Calculations on a Ti vacancy in a stack of monoclinic HfO2(010) between TiN(001) electrodes with 3.7 more O per nm² (electrode side of interface 1, 4.2 Å from the interface, 6 N neighbours, 9.4×10¹³ /cm²) with DFT-r2SCAN (remark: one site in one model; not checked against measurements) yield a formation energy at the electrode's Fermi level (against hcp Ti) of 2.98 eV.